Calculations on MnGa (P213) (at 10 GPa) with DFT-HSE06 yield a volume per atom of 14.2 Å^3/atom.